DFT results

r2SCAN, initial state alone run on Ba5SrFe4Ga2Si3O21 in P2, #3, element: O finished: mean initial-state estimate of the O 1s binding energy = 528.06 eV, range of the initial-state estimates of O 1s over the sites = 3.43 eV
r2SCAN, initial state alone run on Na4Fe3Ge3O12(O3) in P-4, #81, element: O finished: mean initial-state estimate of the O 1s binding energy = 527.65 eV, range of the initial-state estimates of O 1s over the sites = 5.37 eV